DFT results

Calculations on F3 Mn1 Na1 in No. 221 with GGA-PBEsol yield an enthalpy of formation of -2.39 eV per atom.